First-principles data

Formula & Symmetry & System & Method & Remark & Result & experimental value \\
\hline
zinc-blende GaSb & F-43m & interstitial Ni & HSE06 hybrid DFT & further charges may be stable & (0/+1) defect level above the top of the valence band 0.30 eV; donor ionization energy (0/+1) 0.58 eV & - \\
Ca2MgIr2 & #15 & 193Ir Mössbauer spectroscopy & r2SCAN meta-GGA & - & nuclear quadrupole splitting of Ir -2.86 mm/s; electric field gradient V_zz at Ir -17.0 ×10²¹ V/m²; EFG asymmetry (Ir) 0.74 & - \\
ScPt4ZnGa2 & #123 & - & r2SCAN meta-GGA & - & electric field gradient V_zz at Pt -14.2 ×10²¹ V/m²; EFG asymmetry (Pt) 0.60 & - \\
FeIn2TeSe3 & #1 & - & r²SCAN+rVV10 & - & square root of the per-axis mean-square displacement (MSD) of Fe at 0 K 0.051 Å; square root of the per-axis mean-square displacement (MSD) of In at 0 K 0.043 Å; square root of the per-axis mean-square displacement (MSD) of Te at 0 K 0.042 Å; square root of the per-axis mean-square displacement (MSD) of Se at 0 K 0.047 Å & - \\
B31 RhSi & - & - & r2SCAN meta-GGA & - & α_b (300 K) 19.8 ppm/°C; linear thermal expansion coefficient along the c axis at room temperature -0.7 ppm/°C & - \\
La2Rh3Pt & R-3m & - & r2SCAN meta-GGA & - & electric field gradient V_zz at Pt -28.8 ×10²¹ V/m²; EFG asymmetry (Pt) 0.00 & - \\
ZrNBr/BiITe vdW heterojunction & - & - & r²SCAN+rVV10 with HSE06 band edges & - & conduction band offset E_c(top layer) − E_c(bottom layer) 0.308 eV & - \\
Sr5Cu3 & #140 & - & r2SCAN meta-GGA & - & electron population outside the atomic regions per formula unit 0.16 & - \\
La2PuN4 & #55 & - & r²SCAN shifted to the HSE06 gap & - & α_direct at λ = 589 nm 17 per μm & - \\
Ca3Ge & P21/m & - & r2SCAN meta-GGA & - & plasma frequency ω_p 0.39 eV; Fermi-surface rms average of v_F 2.13 ×10⁵ m/s; interconnect figure of merit ρλ 773 ×10⁻¹⁶ Ω m²; minimum unscreened plasma frequency 0.20 eV; max. plasma freq. 0.56 eV; product of bulk resistivity and mean free path (ρ_0λ) along the optimal axis 438 ×10⁻¹⁶ Ω m² & - \\
Sr6As3O & #36 & - & r²SCAN+rVV10 & - & N(E_F) 0.23 per eV per atom; unrenormalised electronic heat capacity coefficient 5.3 mJ/(mol K²) & - \\
CaAl2Si2-type BaCd2As2 & #164 & n-type carriers & HSE06 + SOC & - & 900 K Seebeck coefficient when doped to 1e+18 carriers per cubic centimeter -491 uV/K; 900 K Seebeck coefficient when doped to 1e+19 carriers per cubic centimeter -303 uV/K; 900 K Seebeck coefficient when doped to 1e+20 carriers per cubic centimeter -136 uV/K & - \\
PrIr4B4 & #86 & - & r2SCAN meta-GGA & - & electric field gradient V_zz at Ir -11.8 ×10²¹ V/m²; EFG asymmetry (Ir) 0.76; magnitude of C_Q(Ir) 232 MHz; max. NQR freq. (Ir) 127 MHz & - \\
olivine-type Mg2SiS4 & Pnma & Mg on Si's site, in the growth that favours it most & r²SCAN with HSE06 band edges & - & formation energy (charge +4, Fermi level at VBM) 1.11 eV & - \\
Ba2ScSbO6 & #225 & K at the Ba position (K_Ba) & DD-RSH-CAM & further charges may be stable & (0/+1) defect level above the top of the valence band 1.19 eV; donor ionization energy (0/+1) 5.65 eV & - \\
Mg8AuAl2 & #71 & 197Au Mössbauer spectroscopy & r2SCAN meta-GGA & - & nuclear quadrupole splitting of Au -0.75 mm/s; electric field gradient V_zz at Au -6.77 ×10²¹ V/m²; EFG asymmetry (Au) 0.51 & - \\
EuRu2Ge2 & #139 & - & r²SCAN+U & - & Curie temperature T_C 54 K; MFA critical temperature T_c 58 K; paramagnetic Curie–Weiss temperature 58 K; magnon bandwidth 6.0 meV & Curie-Weiss temperature = 62 K \\
VRh4Zn2Ge & P4/mmm & - & r2SCAN meta-GGA & - & Bader partial charge averaged over V sites 1.24 e; Bader partial charge averaged over Rh sites -0.64 e; Bader partial charge averaged over Zn sites 0.45 e; Bader partial charge averaged over Ge sites 0.43 e & - \\
Rh5Pt4Ga4 & #87 & - & r2SCAN meta-GGA & - & electric field gradient V_zz at Pt -4.73 ×10²¹ V/m²; EFG asymmetry (Pt) 0.60 & - \\
Ca2MnAlSe5 & #36 & - & r2SCAN meta-GGA & - & square root of the per-axis mean-square displacement (MSD) of Ca at 298 K 0.123 Å; square root of the per-axis mean-square displacement (MSD) of Mn at 298 K 0.117 Å; square root of the per-axis mean-square displacement (MSD) of Al at 298 K 0.110 Å; square root of the per-axis mean-square displacement (MSD) of Se at 298 K 0.116 Å & - \\
C12H9AuCl3N3 & #2 & - & r²SCAN+rVV10 & - & electric field gradient V_zz at Au -17.6 ×10²¹ V/m²; EFG asymmetry (Au) 0.05; magnitude of C_Q(Au) 232 MHz; max. NQR freq. (Au) 116 MHz & - \\
Ba5Sr & P4/mmm & - & r2SCAN meta-GGA & - & computed band gap 0.00 eV & - \\
Al2Ge2O7 & #15 & antisite Al on the Ge sublattice (Al_Ge), in the growth environment that most promotes this defect & r²SCAN with HSE06 band edges & - & ΔH_f (E_F = E_VBM + E_g/2) 0.93 eV & - \\
fergusonite LaNbO4 & - & Nb self-interstitial (Nb_i), in the growth environment that most promotes this defect & r²SCAN with HSE06 band edges & - & formation energy (charge -1, Fermi level at VBM) 7.80 eV & - \\
BaCa4Rh2 & #46 & - & r2SCAN meta-GGA & - & electron population outside the atomic regions per formula unit 0.16 & - \\
Mn2MoGe & #139 & - & r2SCAN meta-GGA & elastically unstable & C11 170 GPa; C12 178 GPa; C13 90.8 GPa; C33 168 GPa; C44 81.4 GPa; C66 122 GPa & - \\
CrPt6Zn & #123 & - & r2SCAN meta-GGA & - & electric field gradient V_zz at Cr 1.00 ×10²¹ V/m²; magnitude of C_Q(Cr) 3.64 MHz; max. NQR freq. (Cr) 1.82 MHz & - \\
BiTe & P-3m1 & electrons & HSE06 + SOC & - & 600 K Seebeck coefficient when doped to 1e+18 carriers per cubic centimeter 5 uV/K; 600 K Seebeck coefficient when doped to 1e+19 carriers per cubic centimeter -1 uV/K & - \\
IrZn5 & #65 & - & r2SCAN meta-GGA & - & electric field gradient V_zz at Ir -4.46 ×10²¹ V/m²; EFG asymmetry (Ir) 0.76; magnitude of C_Q(Ir) 87.9 MHz; max. NQR freq. (Ir) 48.0 MHz & - \\
Zr8CO3 & #12 & - & r2SCAN meta-GGA & - & electron population outside the atomic regions per formula unit 0.23 & - \\
RbAuH2 & #140 & 197Au Mössbauer spectroscopy & r2SCAN meta-GGA & - & nuclear quadrupole splitting of Au -10.21 mm/s; electric field gradient V_zz at Au -96.2 ×10²¹ V/m²; EFG asymmetry (Au) 0.05 & - \\
Hg2CdTeSe2 & #36 & - & r²SCAN+rVV10 & - & electric field gradient V_zz at Hg -1.52 ×10²¹ V/m²; EFG asymmetry (Hg) 0.72; magnitude of C_Q(Hg) 14.2 MHz; max. NQR freq. (Hg) 7.70 MHz & - \\